Calculated properties

formula, symmetry, system, functional, remark, result
gas-phase reaction InH2(hmds) → InH + SiMe3(NHSiMe3), -, hmds: bis(trimethylsilyl)amido, ωB97M(2)//PBE0-D3(BJ), not checked against measurements, ΔH‡_298K for a single step 193.8 kJ/mol
rutile TiO2 supercell (8 formula units) containing 1 oxygen vacancy and 2 Al substituting for Ti, -, "most stable configuration found, (101)-oriented film, 0% in-plane biaxial strain, Cm symmetry", r2SCAN+rVV10, not checked against measurements, effective number of nearest neighbors around Ti 5.4; max. Ti displacement from ideal site 0.44 Å; max. O displacement from ideal site 0.28 Å
one fluorine atom incorporated on the nickel sublattice of NiAl at 0.2 Å below the Al/Ni-terminated (110) face, -, F displaced from the lattice site after relaxation, rev-vdW-DF2, -, vertical offset of F above the highest atoms of the clean substrate 1.12 Å; F off-centering distance 1.98 Å; minimum F–Al interatomic distance 1.89 Å; Bader charge on F -0.95 e; maximum host-atom displacement Δr_max 0.11 Å
the gas-phase reaction SbH2(NMe2) → SbH3 + MeN=CH2, -, -, transition-state theory on CCSD(T)//PBE0-D3(BJ), not checked against measurements, log10 k_uni (s⁻¹) in the high-pressure limit at 200 °C -18.8; log10 k_uni (s⁻¹) in the high-pressure limit at 300 °C -13.2; log10 k_uni (s⁻¹) in the high-pressure limit at 400 °C -9.3
gaseous HfH(vinyl)3, -, name: hydridotrivinylhafnium, r2SCAN-D4//ωB97X-D3(BJ), not checked against measurements, vertical ionisation energy (VIE) 9.02 eV; adiabatic ionisation energy to the rearranged cation 6.38 eV; adiabatic electron affinity including structural rearrangement of the anion 0.51 eV; anion VDE (rearranged anion structure) 0.78 eV
In3AlAs4, P-43m, "interstitial B, an ordered alloy", HSE06, a lower state may be missing; this method missed its lab check, lowest thermodynamically stable charge state 0.00 e
the reaction Ta(HBr)(NH)* → Ta(NH)* + HBr* on N-terminated ε-TaN(10-11), -, -, optB88-vdW//rev-vdW-DF2, the same calculation in rev-vdW-DF2 missed its lab check, reaction barrier measured from the adsorbed reactant 0.12 eV
a-Ta2O5 with a surface OH coverage of 4.7 per nm², -, "HfCl4 adsorbed on a full inhibitor layer of butanethiol (bound by BuSH + OH* → C4H9S* + H2O; 3.1 per nm²), supercell area of 1.27 nm²", transition-state theory on rev-vdW-DF2//r2SCAN+rVV10, not checked against measurements; one patch of a glass that a learned potential made; the slab has a lower form; with estimated vibrations, "Arrhenius desorption activation energy of the intact molecule at 250 °C 1.16 eV; log10[k_des,mol (s⁻¹)] at 150 °C 3.7; log10[k_des,mol (s⁻¹)] at 250 °C 6.3; log10[k_des,mol (s⁻¹)] at 350 °C 8.1"